Crystal  Case  Theory  Remark  Bond dissociation energy at 0 K [eV]
the gas-phase dissociation Hf(NMe2)3(SMe) → Hf(NMe2)2(SMe) + NMe2  -  PBE0-D3(BJ)//ωB97X-D3(BJ)  not checked against measurements  4.05
gas-phase dissociation Co(acac)(CO) → Co(acac) + CO  acac: acetylacetonato  ωB97M-V//ωB97X-D3(BJ)  not checked against measurements; far from the other functionals  1.61
gas-phase dissociation VO(OEt)3 → VO(OEt)2 + OEt  -  PBE0-D3(BJ)//ωB97X-D3(BJ)  not checked against measurements; a structure keeps a stray imaginary mode  3.42
gas-phase dissociation NiH(iPr-amd) → NiH + iPr-amd  iPr-amd: N,N'-diisopropylacetamidinato  PBE0-D3(BJ)//ωB97X-D3(BJ)  not checked against measurements  3.02
gas-phase dissociation Mo(vtms)(CO)5 → Mo(CO)5 + SiMe3(vinyl)  vtms: vinyltrimethylsilane  ωB97M-V//ωB97X-D3(BJ)  not checked against measurements  1.26
gas-phase dissociation NiCl2(tmeda) → NiCl(tmeda) + Cl  tmeda: tetramethylethylenediamine  PBE0-D3(BJ)//ωB97X-D3(BJ)  not checked against measurements  3.70
gas-phase dissociation Cr(CO)4(NMe3) → Cr(CO)4 + NMe3  -  PBE0-D3(BJ)//ωB97X-D3(BJ)  not checked against measurements  1.50
gas-phase dissociation Pt(CO)3(CNMe) → Pt(CO)3 + CNMe  CNMe: methyl isocyanide  ωB97M-V//ωB97X-D3(BJ)  not checked against measurements  0.78
gas-phase dissociation BPhCl2 → BCl2 + Ph  -  B2GP-PLYP-D3(BJ)//ωB97X-D3(BJ)  not checked against measurements  5.13
gas-phase dissociation La(NH2)(NMe2)2 → La(NH2)(NMe2) + NMe2  -  CCSD(T)//ωB97X-D3(BJ)  not checked against measurements  3.49
gas-phase dissociation SbMe2(NEt2) → SbMe2 + NEt2  -  CCSD(T)//ωB97X-D3(BJ)  not checked against measurements  2.27
the gas-phase dissociation Sn(OH)(iPr-amd) → Sn(iPr-amd) + OH  iPr-amd: N,N'-diisopropylacetamidinato  r²SCAN-D4//ωB97X-D3(BJ)  not checked against measurements  3.82
gas-phase dissociation Pd(OH)(hfac) → Pd(hfac) + OH  hfac: hexafluoroacetylacetonato  PBE0-D3(BJ)//ωB97X-D3(BJ)  not checked against measurements  2.29
Nb–tBu bond cleavage in gaseous Nb(tBu)F4 to form NbF4 and tBu  -  B2GP-PLYP-D3(BJ)//ωB97X-D3(BJ)  not checked against measurements  2.11
gas-phase dissociation BMe3(PMe3) → BMe3 + PMe3  -  r²SCAN-D4//ωB97X-D3(BJ)  not checked against measurements  0.75
gas-phase dissociation GaMe3(NHMe2) → GaMe2(NHMe2) + CH3  -  CCSD(T)//ωB97X-D3(BJ)  not checked against measurements  3.39